First-principles data

| Crystal | Space group | System | Method | Result |
|---|---|---|---|---|
| theta-Al2O3 | C2/m | vacancy of Al next to interstitial H, charge 0, spin 1, on the Al site with 4 O at a mean 1.77 Å, about C1 symmetry, nucleus: O with 2 Al at 1.90 Å, with the most spin | r2SCAN on HSE06 geometries | ¹⁷O quadrupolar coupling constant CQ -14.9 MHz; ∫(ρ↑ − ρ↓) dV over the atom's Voronoi cell 0.870 electrons |
| atomic H adsorbed on Ir(211) precovered with 8.2 CH3 per nm² | - | 1.09 nm² cell | rev-vdW-DF2 | smallest bond length between H of the adsorbate and Ir of the surface 1.76 Å |